Computed values

GGA-PBEsol gives the Cr₃O₈Zn₂(100) surface [C2/m] (9.5 Å film) a calculated band-gap energy of 0.00 eV.

HSE gives the Al₃CuPt₄(100) surface [Fmmm] (7.9 Å film) a calculated band-gap energy of 0.00 eV.

r²SCAN gives a (100) slab of Co₂MoPt (about 7 Å thick, with Ni for the outermost Co) a calculated band-gap energy of 0.00 eV.

HSE gives a (100) slab of Co₂Sc₂Zn (about 10 Å thick (on the ordered crystal's own axes), with Ni for the outermost Co) a calculated band-gap energy of 0.00 eV.

r²SCAN+SOC predicts that the V₃W₅(110) surface [P4/mmm] (4.4 Å film) has a calculated band-gap energy of 0.00 eV.

As measured, HfO2 (monoclinic, P21/c) has a band gap of 6.0 eV (approximate). HSE predicts that HfO2 [Pbcn] has a calculated band-gap energy of 6.40 eV.

HSE gives the F₂TlV(11-20) surface [R-3m] (4.9 Å film) a calculated band-gap energy of 0.00 eV.

r²SCAN predicts that the Hf₃Te(110) surface [I-4] (7.9 Å film) has a calculated band-gap energy of 0.00 eV.

HSE gives a 2D sheet of PtS₆SnTi [Cm] (1 layer) a calculated band-gap energy of 1.78 eV.

HSE predicts that the Br₅In₂K₃(110) surface [I4/mmm] (6.5 Å film) has a calculated band-gap energy of 3.61 eV.

GGA-PBEsol gives the AsSbY₂(11-20) surface [P6₃/mmc] (8.3 Å film) a calculated band-gap energy of 0.00 eV.

GGA-PBEsol predicts that the (100) surface of CaRhAsF [P4/nmm] (10.0 Å film) has a calculated band-gap energy of 0.00 eV.

HISS predicts that a (110) slab of La₂Sc (about 10 Å thick, with Ag for the outermost La) has a calculated band-gap energy of 0.00 eV.

r²SCAN predicts that the CdSe₄TeZn₄(11-20) surface [R3m] (6.1 Å film) has a calculated band-gap energy of 2.21 eV.

HSE predicts that the (10-10) surface of FeCo4Pt [P6/mmm] (3.5 Å film) has a calculated band-gap energy of 0.00 eV.

r²SCAN gives the GaSc₅Te₄(100) surface [I4/m] (9.1 Å film) a calculated band-gap energy of 0.00 eV.

GGA-PBEsol predicts that N₂O₃Zr₈ [C2/m] has a calculated band-gap energy of 0.00 eV.

GGA-PBEsol predicts that the CrIr(101) surface [P4/mmm] (8.6 Å film) has a calculated band-gap energy of 0.00 eV.

HSE gives a sheet of PbCN2 [Pnma] (2 layers) a calculated band-gap energy of 2.79 eV.

HSE gives BiIn₃Sn [P2₁/m] a calculated band-gap energy of 0.00 eV.

HSE gives the Nb₃Ru(100) surface [Immm] (9.6 Å film) a calculated band-gap energy of 0.00 eV.

HSE gives Cu₃SbSn [P2₁/m] a calculated band-gap energy of 0.00 eV.

HSE predicts that the CuLaNiY(010) surface [Amm2] (11.3 Å film) has a calculated band-gap energy of 0.00 eV.

RS-DDH gives CdHgMg₂Te₆Zn₂ [C2] a calculated band-gap energy of 1.81 eV.

HSE gives Sc₂Y₃ [C2/c] a calculated band-gap energy of 0.00 eV.

HSE gives a (101) slab of CaPt₅Y₄ (about 10 Å thick ({510} on the underlying cubic axes), with Pd for the outermost Pt) a calculated band-gap energy of 0.00 eV.

HSE predicts that Ag₃NaRa₂S₈Si₂ [P2] has a calculated band-gap energy of 2.50 eV.

r²SCAN gives the GaRh₂Ta(110) surface [P4/mmm] (8.1 Å film) a calculated band-gap energy of 0.00 eV.

v2-sregTM predicts that the CrRh(110) surface [P4/mmm] (5.5 Å film) has a calculated band-gap energy of 0.00 eV.

HSE12s gives the As₂In₂Mg(0001) surface [P6₃/mmc] (8.6 Å film) a calculated band-gap energy of 0.00 eV.

HSE gives the (010) surface of MoPd5 [Cmmm] (17.4 Å film) a calculated band-gap energy of 0.00 eV.

HSE predicts that Cd₃MgO₈Sn₂ [Pm] has a calculated band-gap energy of 2.57 eV.